Computed values

Compound & Symmetry & measured & Functional & Remark & Result \\
\hline
tetragonal Ag$_{3}$Tc$_{4}$O$_{16}$ & P$\bar{4}$ & - & r²SCAN & - & formation energy from the elements -1.20 eV per atom \\
trigonal AlMo$_{2}$(BO$_{3}$)$_{3}$ & P321 & - & r2SCAN+U & - & formation energy from the elements -2.59 eV per atom \\
triclinic TiW$_{3}$Si$_{2}$ & P1 & - & r²SCAN & - & crystallographic density D$_{x}$ 12.47 g/cm^3; energy above the lowest-energy combination of other phases 38 meV atom⁻¹; E$_{coh}$ 6.65 eV per atom; electronic density of states at the Fermi level N(E$_{F}$) 0.52 per eV per atom \\
tetragonal FeS$_{2}$ & I$\bar{4}$2d & FeS2 (Pa-3): cohesive energy 1152.1 kJ/mol (standard enthalpy of atomisation at 298 K); FeS2 (pyrite, Pa-3): density 5.018 g/cm³ (natural mineral, specific gravity) & r2SCAN+rVV10 & - & crystallographic density D$_{x}$ 3.25 g/cm^3; energy above the lowest-energy combination of other phases 401 meV atom⁻¹; E$_{coh}$ 3.86 eV per atom; electronic density of states at the Fermi level N(E$_{F}$) 0.62 per eV per atom \\
monoclinic KBe$_{5}$Al$_{4}$B$_{11}$O$_{28}$ & P2 & - & r²SCAN & - & formation energy from the elements -2.85 eV per atom \\
corundum-type Ti$_{2}$O$_{3}$ & R$\bar{3}$c & - & HSE06 & - & calculated minimum direct energy gap 0.51 eV \\
monoclinic Li$_{2}$IrTeSe$_{5}$ & P2$_{1}$/c & - & HSE06 & - & formation energy from the elements -0.60 eV per atom \\
ScBeCF & P63mc & - & r²SCAN & - & atomic volume 10.6 Å³/atom \\
Sr2ErRuO6 & P21/c & - & HSE06 & 4f levels left out & calculated minimum direct energy gap 2.52 eV \\
tetragonal Mg$_{7}$VO$_{8}$ & P4/mmm & - & r2SCAN+U & - & crystallographic density D$_{x}$ 3.85 g/cm^3; energy above the lowest-energy combination of other phases 6 meV atom⁻¹ \\
orthorhombic Cr$_{2}$Mn$_{2}$Fe$_{2}$Si$_{5}$ & Ibam & - & PBEsol & - & bulk modulus K 217 GPa \\
tetragonal MnPd$_{2}$Al$_{2}$ & I4mm & - & r²SCAN & - & calculated bandgap 0.00 eV \\
tetragonal V$_{3}$As$_{2}$O$_{9}$ & P4bm & - & r2SCAN+U & - & formation energy from the elements -2.06 eV per atom \\
monoclinic ordered GeSe$_{0.8}$S$_{0.2}$ & C2/m & - & r2SCAN+rVV10 & - & formation energy from the elements -0.25 eV per atom \\
orthorhombic SrInO$_{2}$(NO$_{2}$) & Pmmn & - & r²SCAN & - & formation energy from the elements -1.55 eV per atom \\
monoclinic SrCoSb$_{2}$S$_{5}$ & P2$_{1}$/c & - & r²SCAN & - & atomic volume 25.9 Å³/atom \\